First-principles data

1. ScF3(100), fivefold site, top Sc atom (originally bonded to 5 F) carrying 1 C2H5 (the surface has 1 F fewer), 1.62 nm² cell: r²SCAN+rVV10 QTAIM charge of the Sc atom 2.17 e, Q_Bader(ligands, total) -0.55 e, Δz of the Sc atom (positive outward) 0.18 angstrom, shortest Sc–surface bond length 2.04 angstrom, number of surface atoms still bonded to the Sc atom 5